| Formula | Space group | Case | Functional | Remark | Substitution energy [eV] |
|---|---|---|---|---|---|
| In6AlAs6Sb | Cm, #8 | Si replacing As (site 2 of 6), 1 out of 18 | r2SCAN+D3(BJ) | doubtful: it includes the strain energy of another functional's geometry | 1.60 |
| LiSrBi | Pnma, #62 | Na replacing Sr, 1 out of 8 | BEEF-vdW | - | 1.35 |
| Fe3PtPdNi3 | P4mm, #99 | Ag replacing Pd, 1 out of 4 | PBEsol | - | 1.05 |
| SnSiGe2 | Pmc21 | Pb substituting for Sn (site 1 of 2), 1 in 8 | r2SCAN+SOC | doubtful: it includes the strain energy of another functional's geometry | 0.52 |
| Cu5ZnO8 | I-4m2, #119 | Cd replacing Cu (4-fold site), 1 out of 10 | mBEEF | doubtful: it includes the strain energy of another functional's geometry | -1.04 |
| Hf2Ti3CN4 | I4mm, #107 | O replacing N (site 2 of 4), 1 out of 20 | r2SCAN+D3(BJ) | - | -1.31 |
| Cd2Zn2S3Te | P3m1, #156 | Bi replacing Te (next to 1 Cd and 3 Zn), 1 out of 6 | vdW-DF | doubtful: it includes the strain energy of another functional's geometry | 1.82 |
| Ni3Ti-type TiPd3 | - | Mg replacing Ti (site 2 of 2), 1 out of 12 | r2SCAN+SOC | doubtful: it includes the strain energy of another functional's geometry | -0.19 |
| rhombohedral Al4C3 | - | Li replacing Al (site 2 of 2), 1 out of 16 | HSE06 | doubtful: it includes the strain energy of another functional's geometry | 2.84 |
| wurtz-stannite Cu2ZnSiS4 | - | C replacing Si, 1 out of 4 | PET-MAD-S 1.6 (machine-learned potential) | - | 4.23 |
| Y2Pd3AgAl4 | C222, #21 | Au replacing Pd (4-fold site), 1 out of 9 | r²SCAN | - | 0.26 |
| CoCuAl2 | Fm-3m, #225 | Zn replacing Cu, 1 out of 8 | HSE06 | doubtful | 0.70 |
| MgAu14Cu | P4/mmm, #123 | Ag replacing Au (site 4 of 5), 1 out of 28 | vdW-DF2 | doubtful: it includes the strain energy of another functional's geometry | -0.04 |
| NbW3S2Se6 | Imm2 | Al substituting for W (next to 6 Se), 1 in 6 | optB88-vdW | doubtful: it includes the strain energy of another functional's geometry | 2.18 |
| Ga2PAs | Pm | S substituting for P (site 1 of 4), 1 in 8 | r²SCAN | doubtful | 0.65 |
| Ba2Zn4InGe3 | P-4m2, #115 | Cd replacing In, 1 out of 4 | r2SCAN+D3(BJ)-ATM+SOC | doubtful: it includes the strain energy of another functional's geometry | 0.40 |
| Sr2SnO4 | P42/ncm, #138 | S replacing O (site 1 of 3), 1 out of 16 | SOGGA11 | - | 2.59 |
| Ba4O3 | P-43m, #215 | Sr replacing Ba, 1 out of 16 | vdW-DF3-opt1 | - | -0.16 |
| BaAuSn3 | I4mm | In substituting for Au, 1 in 5 | PBEsol | doubtful | 1.14 |
| β′-Mg9Si5 | - | In replacing Mg (4-fold site), 1 out of 18 | HSE06 | - | 0.94 |
| NiBiF5 | C2/c, #15 | S replacing F (site 1 of 3), 1 out of 20 | PBEsol | not the ground state | 3.65 |
| Pt2Al3 | P-3m1, #164 | Mo replacing Pt, 1 out of 18 | PET-OMAD-S (machine-learned potential) | - | 3.58 |
| rhombohedral BaTiO3 | R3m | Ru substituting for Ti, 1 in 9 | PBEsol | - | 6.75 |
| TaSi2 | P3112, #151 | Be replacing Si, 1 out of 18 | PBEsol | - | 0.68 |